First-principles data

mBEEF predicts that Nb₃Cr₂ [P4/mmm, no. 123] has a density of states within about 0.2 eV of the Fermi level of 0.899 states/eV per atom. DFT (PBEsol) gives NbIrCoAl [P4₂/mmc, no. 131] a density of states within about 0.2 eV of the Fermi level of 0.648 states/eV per atom, a spin polarisation near the Fermi level of 0.97 % and a largest spin moment on one atom of 1.299 μB. BEEF-vdW gives Fe₃Co₂Al₃ [R3m, no. 160] (at a pressure of 9 GPa) a density of states within about 0.2 eV of the Fermi level of 0.606 states/eV per atom, a spin polarisation near the Fermi level of 32.31 % and a largest spin moment on one atom of 2.382 μB. r2SCAN meta-GGA gives SrPbZnSb₂ [Cmc2₁, no. 36] a density of states within about 0.2 eV of the Fermi level of 0.051 states/eV per atom. DFT-LDA gives CdPbPSb [I2₁2₁2₁, no. 24] (lattice parameters set to CdPbAsSb values) a density of states within about 0.2 eV of the Fermi level of 0.136 states/eV per atom. mBEEF gives PtTaNbTe₆ [Cm, no. 8] a density of states within about 0.2 eV of the Fermi level of 0.233 states/eV per atom. r2SCAN meta-GGA gives Co₂AlSi₂ [P-3m1, no. 164] (biaxially strained by -3% in the (0001) plane) a density of states within about 0.2 eV of the Fermi level of 0.251 states/eV per atom, an energy relative to the unstrained cell of 28.22 meV/atom and a mean in-plane stress, positive in tension of -12.90 GPa. r2SCAN meta-GGA predicts that V4C2SnPb [P-6m2] (remark: doubtful: the average over energy may be far from the value at the Fermi level itself, and can even change the other way) has a density of states within about 0.2 eV of the Fermi level of 0.597 states/eV per atom. rSCAN predicts that TiIr₂Ga [I4/mmm, no. 139] has a density of states within about 0.2 eV of the Fermi level of 0.240 states/eV per atom and a mean Fermi velocity of 7.652 10⁵ m/s. r2SCAN meta-GGA predicts that Ca₅Pb₄Al [P4/mmm, no. 123] (at a pressure of 1 GPa) has a density of states within about 0.2 eV of the Fermi level of 0.354 states/eV per atom. TM gives Y₂Hf₂Rh₃ [R-3m, no. 166] a density of states within about 0.2 eV of the Fermi level of 0.586 states/eV per atom. DFT (PBEsol) predicts that BaLaMn₂S₅ [P4/mmm, no. 123] (biaxially strained by +1.5% in the (001) plane) has a density of states within about 0.2 eV of the Fermi level of 0.306 states/eV per atom, a spin polarisation near the Fermi level of 6.81 %, a largest spin moment on one atom of 3.778 μB, a magnetocrystalline anisotropy (positive for an easy axis) of 0.013 meV/atom, a magnetocrystalline anisotropy per volume (positive for an easy axis) of 0.095 MJ/m³ and an orbital moment of the most magnetic element of 0.001 μB. vdW-DF-cx predicts that LiAg3 [Pm-3m] (on the lattice of PtAg3) has a density of states within about 0.2 eV of the Fermi level of 0.275 states/eV per atom, a mean Fermi velocity of 10.04 10⁵ m/s, a shear modulus (Hill average) of 29.22 GPa, a Young's modulus (Hill average) of 78.27 GPa, an elastic constant C11 of 98.63 GPa and an elastic constant C12 of 72.32 GPa. HSE06+D3(BJ) gives ZrTiTe₄ [P2/m, no. 10] (biaxially strained by +2.4% in the (100) plane) (remark: doubtful: the average over energy may be far from the value at the Fermi level itself, and can even change the other way) a density of states within about 0.2 eV of the Fermi level of 0.182 states/eV per atom. vdW-DF-cx gives InGa3BSb5 [R3m] a density of states within about 0.2 eV of the Fermi level of 0.054 states/eV per atom. AM05 gives V₃Co₂Pt [P4/mmm, no. 123] (lattice parameters set to V₃Rh₂Pt values) a density of states within about 0.2 eV of the Fermi level of 1.222 states/eV per atom. DFT (PBEsol) predicts that Ni5Ag3 [Pmm2] has a density of states within about 0.2 eV of the Fermi level of 1.292 states/eV per atom, a spin polarisation near the Fermi level of -66.66 % and a largest spin moment on one atom of 0.580 μB. DFT-LDA predicts that TaCoNiTi [F-43m] has a density of states within about 0.2 eV of the Fermi level of 1.294 states/eV per atom, a mean Fermi velocity of 3.079 10⁵ m/s and a largest spin moment on one atom of 0.000 μB. DFT (PBEsol) predicts that PtCo₄Ni₃ [Pmm2, no. 25] has a density of states within about 0.2 eV of the Fermi level of 1.125 states/eV per atom, a spin polarisation near the Fermi level of -69.39 % and a largest spin moment on one atom of 1.761 μB. rMS-RPBEl predicts that Ti₂Co₃Rh₃ [R-3m, no. 166] has a density of states within about 0.2 eV of the Fermi level of 0.903 states/eV per atom. r2SCAN+SOC predicts that Ti₆CoPt [I4/mmm, no. 139] (biaxially strained by +1% in the (001) plane) (remark: doubtful: the average over energy may be far from the value at the Fermi level itself, and can even change the other way) has a density of states within about 0.2 eV of the Fermi level of 1.198 states/eV per atom. HSE06 hybrid DFT gives Co₃NiCu₂ [Amm2, no. 38] a density of states within about 0.2 eV of the Fermi level of 0.310 states/eV per atom, a spin polarisation near the Fermi level of -33.89 % and a largest spin moment on one atom of 2.160 μB. HSEsol gives Mo₄AlGeC₂ [P-6m2, no. 187] (biaxially strained by -1.2% in the (10-10) plane) a density of states within about 0.2 eV of the Fermi level of 0.423 states/eV per atom, an energy relative to the unstrained cell of 5.111 meV/atom and a mean in-plane stress, positive in tension of -5.492 GPa. r2SCAN meta-GGA predicts that SrCuO₂ [Cmcm, no. 63] (uniaxial strain ∥ [010]: -2%) has a density of states within about 0.2 eV of the Fermi level of 0.351 states/eV per atom, a spin polarisation near the Fermi level of -69.73 %, a largest spin moment on one atom of 0.566 μB, an energy relative to the unstrained cell of 2.065 meV/atom and a uniaxial stress, positive in tension of -2.509 GPa. DFT (PBEsol) predicts that VCr₄Mo₂ [R-3m, no. 166] has a density of states within about 0.2 eV of the Fermi level of 0.596 states/eV per atom. WC gives Rh₃Ga [Fm-3m, no. 225] a density of states within about 0.2 eV of the Fermi level of 2.030 states/eV per atom, a mean Fermi velocity of 1.577 10⁵ m/s and a largest spin moment on one atom of 0.000 μB. vdW-DF3-opt2 predicts that La₂Pd₄Pt₂Al [C2/m, no. 12] has a density of states within about 0.2 eV of the Fermi level of 0.361 states/eV per atom. MVS predicts that NiAs-type NbS [P6₃/mmc, no. 194] (at a pressure of 5 GPa) has a density of states within about 0.2 eV of the Fermi level of 0.648 states/eV per atom and a mean Fermi velocity of 5.393 10⁵ m/s. DFT (PBEsol) predicts that HgGaSe₂ [I4/mcm, no. 140] (at a pressure of 8 GPa) has a density of states within about 0.2 eV of the Fermi level of 0.351 states/eV per atom. r2SCAN+rVV10 predicts that MnHg₃Se₄ [P-43m, no. 215] (ε_biax = +1% in the (111) plane, all other strains zero) has a density of states within about 0.2 eV of the Fermi level of 0.037 states/eV per atom, a spin polarisation near the Fermi level of 87.43 %, a largest spin moment on one atom of 4.376 μB, an energy relative to the unstrained cell of 2.063 meV/atom and a mean in-plane stress, positive in tension of 1.185 GPa. r2SCAN meta-GGA predicts that CuAgS₃ [C2, no. 5] has a density of states within about 0.2 eV of the Fermi level of 0.637 states/eV per atom. WC gives CuCdGe2As4 [I-4] (-1.2% biaxial strain in the (001) plane) (remark: doubtful: the average over energy may be far from the value at the Fermi level itself, and can even change the other way) a density of states within about 0.2 eV of the Fermi level of 0.441 states/eV per atom.